DFT results

monoclinic hafnium(IV) oxide in P2_1/c, no. 14, point defect Ir_i, charge state 0, total spin 1/2, approximate point group C1
functional: r²SCAN on HSE06 geometries
remark: this charge is never the stable one
total net spin on hafnium atoms: 0.09 electrons
total net spin on iridium atoms: 0.55 electrons
total net spin on oxygen atoms: 0.36 electrons